Relaxed structures from a DFT study of Al on Si's site at the 90° Shockley partial in Si (Fd-3m)

They can include metastable forms and reference structures, such as a clean host or a free molecule. Learned potentials proposed many of the starting structures, and made any amorphous part.

The defect in the dipole's cell (AlSi575, charge -1), relaxed in r2SCAN:
576
Lattice="18.8433 -18.9121 -0.0004 21.0148 18.9121 -0.0003 0 0 15.3992" pbc="T T T"
Si 23.083 -12.99 0.045
Si 18.667 -12.203 0.042
Si 25.255 -12.156 0.035
Si 11.941 -9.838 0.035
Si 14.174 -9.036 0.001
Si 9.705 -5.786 0.049
Si 30.715 5.842 0.049
Si 26.257 9.056 0
Si 28.495 9.861 0.034
Si 15.169 12.17 0.036
Si 21.754 12.211 0.042
Si 17.343 13 0.046
Si 21.009 -16.15 0.106
Si 16.55 -15.352 0.097
Si 16.452 -12.991 0.051
Si 7.473 -6.653 0.054
Si 9.694 -3.37 0.069
Si 31.776 -2.871 0.129
Si 5.065 -2.746 0.112
Si 35.352 2.758 0.114
Si 8.648 2.898 0.128
Al 30.719 3.361 0.077
Si 4.341 3.57 0.104
Si 32.94 6.685 0.054
Si 23.969 12.999 0.051
Si 17.243 15.351 0.104
Si 23.869 15.359 0.097
Si 19.418 16.163 0.107
Si 37.942 -0.391 0.2
Si 2.48 0.404 0.199
Si 4.737 -0.39 0.265
Si 35.684 0.401 0.266
Si 31.348 -0.587 0.537
Si 9.09 0.62 0.534
Si 29.066 -0.605 1.411
Si 11.36 0.629 1.422
Si 15.743 -0.395 1.687
Si 22.412 -0.385 1.749
Si 18.006 0.396 1.748
Si 24.672 0.406 1.687
Si 26.372 -5.921 1.839
Si 26.436 -3.582 1.797
Si 13.148 -3.471 1.823
Si 19.9 -3.54 1.823
Si 28.651 -2.888 1.78
Si 15.449 -2.74 1.815
Si 22.135 -2.735 1.811
Si 18.284 2.745 1.811
Si 24.959 2.754 1.825
Si 11.776 2.911 1.781
Si 20.52 3.55 1.822
Si 27.253 3.472 1.81
Si 13.99 3.597 1.798
Si 14.054 5.935 1.839
Si 15.294 -9.839 1.93
Si 21.947 -9.843 1.916
Si 28.521 -9.796 1.861
Si 17.525 -9.054 1.918
Si 24.143 -9.036 1.905
Si 30.739 -6.785 1.857
Si 17.559 -6.691 1.874
Si 24.166 -6.692 1.862
Si 13.085 -5.851 1.879
Si 19.792 -5.899 1.864
Si 20.632 5.909 1.863
Si 27.346 5.858 1.874
Si 16.26 6.704 1.862
Si 22.866 6.7 1.873
Si 9.686 6.8 1.857
Si 16.282 9.048 1.905
Si 22.9 9.063 1.917
Si 11.905 9.811 1.862
Si 25.132 9.847 1.93
Si 18.479 9.853 1.917
Si 17.696 -16.14 2.03
Si 19.893 -15.348 2.023
Si 13.086 -13.022 1.979
Si 19.785 -12.992 1.973
Si 15.312 -12.211 1.97
Si 21.983 -12.197 1.963
Si 10.813 -9.022 1.96
Si 10.827 -6.618 1.963
Si 32.917 -5.978 1.966
Si 6.317 -5.883 1.985
Si 32.857 -3.646 2.039
Si 6.243 -3.511 2.024
Si 34.991 -2.765 2.042
Si 8.465 -2.647 2.031
Si 5.439 2.77 2.039
Si 34.192 3.514 2.046
Si 7.568 3.662 2.041
Si 7.508 5.994 1.966
Si 29.599 6.655 1.954
Si 29.601 9.048 1.973
Si 18.442 12.207 1.965
Si 25.106 12.219 1.97
Si 20.639 13.003 1.973
Si 20.533 15.359 2.024
Si 22.73 16.153 2.03
Si 1.409 -0.398 2.118
Si 39.016 0.411 2.118
Si 31.998 2.628 2.067
Si 34.628 -0.423 2.22
Si 5.805 0.424 2.213
Si 8.085 -0.309 2.393
Si 32.357 0.308 2.417
Si 12.373 -0.303 3.417
Si 28.055 0.321 3.41
Si 25.759 -0.391 3.584
Si 14.667 0.406 3.587
Si 29.649 -3.746 3.73
Si 16.551 -3.538 3.747
Si 23.205 -3.527 3.739
Si 18.812 -2.75 3.744
Si 25.428 -2.735 3.714
Si 12.024 -2.645 3.74
Si 19.081 -0.399 3.68
Si 21.336 0.409 3.68
Si 14.997 2.75 3.715
Si 28.407 2.663 3.726
Si 21.6 2.761 3.747
Si 17.218 3.539 3.739
Si 10.774 3.759 3.732
Si 18.639 -9.84 3.847
Si 25.226 -9.823 3.834
Si 20.854 -9.046 3.836
Si 27.423 -9.048 3.789
Si 14.197 -6.667 3.808
Si 20.886 -6.688 3.793
Si 27.426 -6.728 3.768
Si 29.644 -6.051 3.77
Si 16.451 -5.901 3.793
Si 23.1 -5.883 3.782
Si 23.858 3.548 3.751
Si 17.325 5.896 3.782
Si 23.972 5.911 3.794
Si 10.78 6.064 3.77
Si 12.999 6.741 3.768
Si 19.54 6.699 3.793
Si 26.23 6.673 3.802
Si 13.003 9.061 3.789
Si 19.572 9.058 3.837
Si 15.199 9.836 3.834
Si 21.787 9.851 3.847
Si 16.457 -12.987 3.9
Si 23.083 -12.99 3.895
Si 18.671 -12.2 3.892
Si 25.256 -12.156 3.885
Si 11.928 -9.85 3.883
Si 14.167 -9.049 3.85
Si 7.471 -6.645 3.909
Si 9.705 -5.784 3.899
Si 9.694 -3.369 3.92
Si 30.751 3.371 3.923
Si 30.718 5.793 3.887
Si 32.948 6.662 3.9
Si 26.256 9.057 3.851
Si 28.491 9.873 3.89
Si 15.169 12.169 3.885
Si 21.754 12.212 3.892
Si 17.343 13 3.897
Si 23.969 13 3.901
Si 23.869 15.36 3.947
Si 21.009 -16.15 3.956
Si 16.572 -15.346 3.956
Si 31.778 -2.896 3.984
Si 5.065 -2.745 3.962
Si 2.481 0.405 4.049
Si 35.382 2.764 3.968
Si 8.648 2.899 3.977
Si 4.341 3.57 3.953
Si 17.243 15.351 3.957
Si 19.419 16.162 3.958
Si 4.738 -0.39 4.114
Si 37.949 -0.392 4.052
Si 35.694 0.404 4.116
Si 31.34 -0.621 4.392
Si 9.089 0.62 4.383
Si 29.064 -0.616 5.267
Si 11.359 0.629 5.272
Si 15.742 -0.396 5.537
Si 24.681 0.407 5.534
Si 26.434 -3.583 5.647
Si 28.648 -2.897 5.63
Si 22.417 -0.384 5.597
Si 18.004 0.395 5.598
Si 11.775 2.911 5.631
Si 13.989 3.597 5.648
Si 28.521 -9.796 5.711
Si 30.739 -6.786 5.707
Si 17.56 -6.691 5.723
Si 24.166 -6.691 5.711
Si 13.084 -5.854 5.729
Si 19.792 -5.899 5.713
Si 26.371 -5.921 5.689
Si 13.147 -3.473 5.672
Si 19.902 -3.539 5.672
Si 15.448 -2.741 5.665
Si 22.138 -2.733 5.66
Si 18.281 2.745 5.662
Si 24.976 2.753 5.662
Si 27.281 3.481 5.663
Si 20.516 3.55 5.675
Si 14.053 5.935 5.689
Si 20.631 5.91 5.714
Si 27.341 5.862 5.725
Si 16.259 6.704 5.712
Si 22.865 6.701 5.723
Si 9.687 6.8 5.707
Si 11.905 9.81 5.712
Si 13.09 -13.018 5.833
Si 19.788 -12.991 5.823
Si 15.317 -12.21 5.82
Si 21.985 -12.196 5.813
Si 15.293 -9.839 5.78
Si 21.948 -9.842 5.766
Si 17.525 -9.054 5.767
Si 10.814 -9.026 5.809
Si 24.144 -9.035 5.754
Si 10.826 -6.62 5.811
Si 32.92 -5.984 5.819
Si 6.315 -5.879 5.838
Si 7.509 5.994 5.816
Si 29.601 6.627 5.804
Si 16.282 9.047 5.755
Si 29.608 9.034 5.809
Si 22.898 9.064 5.768
Si 25.131 9.847 5.78
Si 18.478 9.853 5.767
Si 18.441 12.207 5.815
Si 25.106 12.219 5.82
Si 20.639 13.004 5.823
Si 17.707 -16.139 5.885
Si 19.901 -15.346 5.876
Si 32.86 -3.655 5.894
Si 6.242 -3.508 5.875
Si 34.987 -2.757 5.89
Si 8.464 -2.646 5.881
Si 31.954 2.662 5.887
Si 5.442 2.771 5.888
Si 34.183 3.52 5.873
Si 7.57 3.663 5.89
Si 20.533 15.36 5.874
Si 22.73 16.153 5.88
Si 1.413 -0.398 5.969
Si 39.02 0.411 5.969
Si 34.621 -0.409 6.064
Si 5.806 0.424 6.063
Si 8.086 -0.309 6.243
Si 32.339 0.322 6.247
Si 12.372 -0.304 7.267
Si 28.054 0.315 7.265
Si 25.757 -0.392 7.436
Si 14.665 0.405 7.436
Si 19.083 -0.399 7.529
Si 21.339 0.409 7.528
Si 27.424 -9.047 7.638
Si 20.886 -6.688 7.643
Si 27.427 -6.727 7.618
Si 29.646 -6.05 7.62
Si 16.452 -5.902 7.643
Si 23.1 -5.884 7.631
Si 29.651 -3.745 7.581
Si 16.552 -3.539 7.596
Si 23.205 -3.527 7.589
Si 18.813 -2.75 7.593
Si 25.428 -2.736 7.564
Si 12.023 -2.646 7.589
Si 14.993 2.749 7.565
Si 28.4 2.659 7.586
Si 21.609 2.761 7.592
Si 17.214 3.54 7.589
Si 23.873 3.548 7.595
Si 10.774 3.759 7.582
Si 17.323 5.896 7.632
Si 23.973 5.911 7.642
Si 10.78 6.064 7.62
Si 12.999 6.741 7.619
Si 19.538 6.7 7.643
Si 13.003 9.06 7.639
Si 23.085 -12.989 7.745
Si 18.671 -12.201 7.742
Si 25.257 -12.155 7.735
Si 11.928 -9.85 7.734
Si 18.639 -9.84 7.697
Si 25.227 -9.822 7.684
Si 14.168 -9.049 7.701
Si 20.853 -9.047 7.686
Si 14.197 -6.668 7.658
Si 9.704 -5.787 7.748
Si 30.717 5.797 7.748
Si 26.23 6.674 7.657
Si 19.571 9.058 7.686
Si 26.256 9.056 7.7
Si 15.2 9.833 7.686
Si 21.786 9.852 7.697
Si 28.495 9.858 7.734
Si 15.171 12.166 7.738
Si 21.753 12.212 7.742
Si 17.342 13.003 7.746
Si 21.017 -16.149 7.806
Si 16.559 -15.348 7.797
Si 16.456 -12.988 7.751
Si 7.473 -6.654 7.754
Si 9.694 -3.371 7.769
Si 31.778 -2.886 7.829
Si 5.065 -2.742 7.812
Si 35.36 2.761 7.812
Si 8.648 2.899 7.828
Si 30.733 3.38 7.769
Si 4.348 3.571 7.804
Si 32.95 6.662 7.754
Si 23.968 13 7.751
Si 17.241 15.356 7.806
Si 23.87 15.36 7.797
Si 19.417 16.163 7.807
Si 37.945 -0.391 7.9
Si 2.484 0.406 7.9
Si 4.739 -0.388 7.965
Si 35.687 0.404 7.966
Si 31.339 -0.607 8.238
Si 9.089 0.621 8.233
Si 29.065 -0.615 9.123
Si 11.359 0.629 9.122
Si 15.742 -0.396 9.385
Si 22.416 -0.384 9.447
Si 18.004 0.395 9.446
Si 24.68 0.407 9.386
Si 26.372 -5.921 9.538
Si 26.434 -3.583 9.498
Si 13.147 -3.473 9.522
Si 19.901 -3.54 9.521
Si 28.649 -2.898 9.481
Si 15.448 -2.741 9.515
Si 22.138 -2.733 9.51
Si 18.281 2.745 9.508
Si 24.974 2.753 9.514
Si 11.775 2.911 9.482
Si 27.279 3.48 9.525
Si 13.989 3.597 9.499
Si 20.515 3.55 9.517
Si 14.053 5.935 9.539
Si 15.293 -9.839 9.631
Si 21.948 -9.842 9.616
Si 28.521 -9.796 9.561
Si 17.525 -9.054 9.617
Si 24.144 -9.035 9.604
Si 30.739 -6.787 9.557
Si 17.559 -6.691 9.573
Si 24.166 -6.691 9.561
Si 13.084 -5.854 9.579
Si 19.792 -5.899 9.563
Si 20.631 5.91 9.562
Si 27.341 5.862 9.579
Si 16.259 6.703 9.562
Si 22.865 6.701 9.572
Si 9.687 6.8 9.557
Si 16.282 9.047 9.606
Si 22.898 9.064 9.616
Si 11.905 9.81 9.562
Si 25.131 9.848 9.629
Si 18.478 9.854 9.616
Si 17.707 -16.139 9.725
Si 19.901 -15.347 9.72
Si 13.09 -13.018 9.687
Si 19.788 -12.991 9.672
Si 15.317 -12.21 9.671
Si 21.985 -12.196 9.663
Si 10.814 -9.026 9.661
Si 10.826 -6.621 9.661
Si 32.918 -5.981 9.667
Si 6.316 -5.88 9.682
Si 32.856 -3.65 9.742
Si 6.242 -3.509 9.722
Si 34.985 -2.755 9.741
Si 8.464 -2.646 9.73
Si 31.955 2.662 9.721
Si 5.442 2.771 9.74
Si 34.183 3.521 9.726
Si 7.57 3.663 9.741
Si 7.509 5.994 9.666
Si 29.6 6.628 9.666
Si 29.608 9.034 9.661
Si 18.441 12.208 9.664
Si 25.106 12.219 9.669
Si 20.639 13.004 9.673
Si 20.533 15.36 9.723
Si 22.73 16.153 9.729
Si 1.412 -0.398 9.817
Si 39.019 0.411 9.817
Si 34.619 -0.407 9.916
Si 5.806 0.424 9.914
Si 8.086 -0.309 10.093
Si 32.336 0.325 10.1
Si 12.373 -0.303 11.116
Si 28.052 0.317 11.119
Si 25.756 -0.393 11.288
Si 14.667 0.406 11.286
Si 29.649 -3.749 11.433
Si 16.551 -3.539 11.446
Si 23.204 -3.527 11.439
Si 18.812 -2.75 11.442
Si 25.427 -2.737 11.415
Si 12.024 -2.645 11.439
Si 19.08 -0.399 11.377
Si 21.334 0.409 11.376
Si 14.996 2.75 11.415
Si 28.403 2.659 11.446
Si 21.599 2.761 11.437
Si 17.218 3.539 11.438
Si 23.855 3.548 11.438
Si 10.774 3.759 11.433
Si 18.639 -9.84 11.547
Si 25.226 -9.823 11.534
Si 20.853 -9.046 11.535
Si 27.422 -9.048 11.488
Si 14.197 -6.667 11.508
Si 20.886 -6.688 11.492
Si 27.425 -6.729 11.468
Si 29.644 -6.053 11.47
Si 16.451 -5.901 11.493
Si 23.1 -5.884 11.481
Si 17.325 5.896 11.482
Si 23.972 5.911 11.491
Si 10.78 6.064 11.47
Si 12.999 6.741 11.469
Si 19.539 6.699 11.492
Si 26.229 6.674 11.511
Si 13.003 9.061 11.489
Si 19.572 9.058 11.536
Si 26.256 9.057 11.549
Si 15.199 9.836 11.535
Si 21.787 9.851 11.547
Si 16.572 -15.347 11.638
Si 16.457 -12.987 11.602
Si 23.083 -12.99 11.595
Si 18.671 -12.2 11.591
Si 25.256 -12.157 11.585
Si 11.928 -9.851 11.586
Si 14.167 -9.048 11.551
Si 7.471 -6.647 11.599
Si 9.705 -5.785 11.598
Si 9.694 -3.369 11.618
Si 30.746 3.372 11.612
Si 30.716 5.794 11.607
Si 32.948 6.661 11.608
Si 28.491 9.871 11.579
Si 15.169 12.17 11.587
Si 21.754 12.212 11.592
Si 17.343 13.001 11.594
Si 23.969 13 11.601
Si 23.869 15.36 11.647
Si 21.009 -16.15 11.656
Si 31.774 -2.887 11.678
Si 5.065 -2.745 11.661
Si 37.946 -0.392 11.747
Si 2.481 0.405 11.749
Si 35.382 2.765 11.658
Si 8.648 2.899 11.679
Si 4.341 3.57 11.654
Si 17.243 15.353 11.653
Si 19.418 16.163 11.656
Si 4.738 -0.39 11.814
Si 35.692 0.406 11.815
Si 31.335 -0.61 12.091
Si 9.09 0.62 12.084
Si 29.057 -0.616 12.98
Si 11.36 0.629 12.972
Si 15.743 -0.395 13.236
Si 24.671 0.405 13.235
Si 26.432 -3.586 13.349
Si 28.647 -2.899 13.33
Si 22.411 -0.385 13.294
Si 18.005 0.395 13.297
Si 11.776 2.911 13.331
Si 13.991 3.597 13.348
Si 28.521 -9.796 13.411
Si 30.739 -6.785 13.407
Si 17.559 -6.69 13.423
Si 24.164 -6.693 13.411
Si 13.084 -5.851 13.428
Si 19.792 -5.899 13.413
Si 26.37 -5.923 13.388
Si 13.148 -3.472 13.371
Si 19.9 -3.54 13.371
Si 15.449 -2.74 13.365
Si 22.135 -2.735 13.359
Si 18.284 2.745 13.36
Si 24.955 2.754 13.35
Si 20.519 3.55 13.371
Si 27.246 3.473 13.371
Si 14.054 5.935 13.389
Si 20.632 5.909 13.412
Si 27.344 5.858 13.429
Si 16.26 6.704 13.412
Si 22.865 6.7 13.423
Si 9.686 6.8 13.407
Si 11.905 9.811 13.412
Si 13.087 -13.02 13.541
Si 19.785 -12.992 13.523
Si 15.312 -12.21 13.52
Si 21.983 -12.197 13.513
Si 15.294 -9.838 13.481
Si 21.946 -9.843 13.466
Si 17.525 -9.054 13.466
Si 10.813 -9.023 13.512
Si 24.142 -9.037 13.454
Si 10.827 -6.619 13.51
Si 32.917 -5.977 13.517
Si 6.317 -5.883 13.534
Si 31.996 2.65 13.538
Si 7.508 5.994 13.516
Si 29.599 6.652 13.517
Si 16.282 9.048 13.455
Si 29.602 9.046 13.499
Si 22.899 9.063 13.466
Si 25.132 9.848 13.48
Si 18.479 9.853 13.466
Si 18.442 12.207 13.513
Si 25.106 12.219 13.519
Si 20.639 13.004 13.523
Si 17.696 -16.14 13.58
Si 19.893 -15.348 13.573
Si 32.856 -3.645 13.592
Si 6.243 -3.511 13.573
Si 34.99 -2.762 13.588
Si 8.465 -2.647 13.58
Si 5.439 2.77 13.589
Si 34.192 3.515 13.555
Si 7.568 3.662 13.591
Si 20.533 15.36 13.573
Si 22.73 16.153 13.579
Si 1.409 -0.398 13.667
Si 39.015 0.411 13.668
Si 34.624 -0.418 13.76
Si 5.805 0.424 13.763
Si 8.085 -0.309 13.943
Si 32.357 0.33 13.931
Si 12.374 -0.303 14.967
Si 28.006 0.304 14.967
Si 25.734 -0.415 15.136
Si 14.668 0.406 15.136
Si 19.083 -0.397 15.228
Si 21.338 0.41 15.228
Si 27.423 -9.046 15.338
Si 20.882 -6.693 15.343
Si 27.427 -6.726 15.318
Si 29.645 -6.046 15.32
Si 16.455 -5.896 15.343
Si 23.095 -5.891 15.331
Si 29.653 -3.741 15.282
Si 16.554 -3.535 15.296
Si 23.195 -3.537 15.289
Si 25.412 -2.751 15.265
Si 18.814 -2.748 15.292
Si 12.024 -2.645 15.289
Si 28.34 2.628 15.274
Si 14.997 2.75 15.264
Si 21.607 2.761 15.292
Si 17.219 3.539 15.289
Si 23.868 3.546 15.295
Si 10.774 3.759 15.282
Si 17.325 5.896 15.331
Si 23.973 5.91 15.342
Si 10.78 6.064 15.32
Si 12.999 6.741 15.318
Si 19.54 6.699 15.342
Si 13.003 9.061 15.339
Si 18.636 -9.843 15.397
Si 25.226 -9.823 15.384
Si 20.85 -9.05 15.385
Si 14.203 -6.659 15.358
Si 26.229 6.674 15.356
Si 19.572 9.058 15.386
Si 15.199 9.836 15.384
Si 21.787 9.851 15.397
